First-principles data

At the r2SCAN level, the neutral gallium vacancy (VGa) (site 2 of 3) in ordered Ga₁.₅Al₀.₅O₃ (Cm, no. 8) (40-atom cell, from the pure elements) (remark: doubtful: it includes the strain energy of another functional's geometry) shows an E_f of 9.71 eV.
At the r2SCAN level, neutral scandium on the cadmium site (ScCd) in CdSc₂O₄ (Fd-3m, no. 227) (28-atom cell, from the pure elements) shows an E_f of -3.41 eV.
At the SevenNet-0 (machine-learned potential) level, the neutral nitrogen interstitial (Nᵢ) in Ir (27-atom cell, from the pure elements) shows an E_f of 2.14 eV.
According to PBEsol, neutral interstitial oxygen (Oᵢ) in beta′-MoO₃ (32-atom cell, Mo-rich) has an E_f of 4.05 eV.